formula & system & method & remark & shortest bond length Ru-Al [Å] & longest bond length Ru-Al [Å] & shortest bond length Ru-Ru [Å] & longest bond length Ru-Ru [Å] & bond length Ru-Cl (to the adsorbate) [Å] \\
\hline
bare RuAl(110) & surface Ru atom (bonded to 6 Al and 4 Ru, and to Cl of the adsorbate; level with the adsorbate-free surface's top heavy atom; one of 3 alike) beside reacted WOCl4 (split into Cl3OW (on Al and Ru) and Cl (on Al and Ru)), coverage 1.00 per nm² & r2SCAN+rVV10 & other products may be lower & 2.48 & 2.63 & 2.88 & 3.08 & 2.47 \\